Computed values

amorphous InGaZnO4 of low density (5.24 g/cm³), O atom (neighbours Ga at 1.81 Å (which has 4 O), Ga at 1.89 Å (4 O), In at 2.19 Å (6 O); 2.63 Å from the defect) at an O vacancy (charge +1; the missing O was bonded to 2 Ga and 1 Zn; nearest metals Ga at 1.8 Å, Ga at 1.8 Å, Zn at 2.2 Å, Ga at 3.2 Å and In at 3.4 Å) | LAK on r2SCAN geometries (remark: not checked against measurements; a learned potential made the glass; this form is never the stable one in HSE06) | isotropic ¹⁷O hyperfine coupling -51.8 MHz | principal ¹⁷O hyperfine value (smallest in size) -41.4 MHz | principal ¹⁷O hyperfine value (middle in size) -42.0 MHz | principal ¹⁷O hyperfine value (largest in size) -72.1 MHz
polar orthorhombic (Pca21) HfO2 with Ce on 6.25% of the cation sites, stress-free, one quasi-random Hf30Ce2O64 cell, uniform polarization reversal with oxygen crossing the cation planes, through Pbcm | r2SCAN+rVV10 | mean travel of the anions relative to the cations 0.709 Å | effective charge of an anion over its travel -2.05 e